DFT results

compound	space group	case	method	computed band gap [eV]	experiment
In$_5$As$_3$S$_3$	Pmm2	-	r2SCAN+D3(BJ)	0.65	-
Hf$_3$InO (hafnium indium oxide)	Cmcm	-	GGA-PBEsol	0.00	-
CoIn$_2$Si$_2$ (cobalt indium silicide)	C2/m	-	TM	0.00	-
Cu$_2$MgSnSTe$_3$	Cm	with the lattice vectors of Cu$_2$CdSnSTe$_3$	HSE	0.91	-
Sc-Pd-Hg compound Sc$_3$Pd$_2$Hg	P4/mmm	with the lattice vectors of Sc$_3$Cu$_2$Hg	GGA-PBEsol	0.00	-
CaCu4In2Sn	R-3m	on the lattice of CaPd4In2Sn	GGA-PBEsol	0.00	-
CsCl-type UAs	-	-	HSE	0.00	UAs (Fm-3m): band gap 0 eV (a metal, no gap)
Ni-Cu-In-Bi compound NiCuIn$_2$Bi$_4$	P3m1	with the lattice vectors of AuCuIn$_2$Bi$_4$	r²SCAN	0.00	-